DFT results

[B3LYP-D4/C-PCM with no outer waters] aqueous [Fe(C6H5N3)(OH)(H2O)4]²⁺, octahedral, sextet, ligand bound by 1 ring N, protonated at ring N; ligand, in any protonation state: benzotriazole: largest harmonic wavenumber = 3814 cm-1